## orthorhombic PdRh₄Ta₃ (space group Pmma)
r²SCAN results
real permittivity ε′ at 633 nm: 3.5
ε2 at 633 nm: 28

## tetragonal IrFe₄ (space group I4/m)
r²SCAN results
real permittivity ε′ at 633 nm: -2.1
ε2 at 633 nm: 22

## rhombohedral Au₃CuMg₄ (space group R3̄m)
r²SCAN results
real permittivity ε′ at 633 nm: -30
ε2 at 633 nm: 15

## MgSn4 (space group I4/mmm)
r²SCAN results
real permittivity ε′ at 633 nm: 3.8
ε2 at 633 nm: 19

## tetragonal NiMoV (space group P4/nmm)
r²SCAN results
real permittivity ε′ at 633 nm: 1.3
ε2 at 633 nm: 42

## rhombohedral AlCo₄Fe₂Si (space group R3̄m)
r²SCAN results
real permittivity ε′ at 633 nm: 24
ε2 at 633 nm: 29

## tetragonal GaZnPt₆ (space group P4/mmm)
r²SCAN results
real permittivity ε′ at 633 nm: 7.2
ε2 at 633 nm: 31

## orthorhombic Pt₃Y₂P (space group Fmmm)
r²SCAN results
real permittivity ε′ at 633 nm: -3.0
ε2 at 633 nm: 18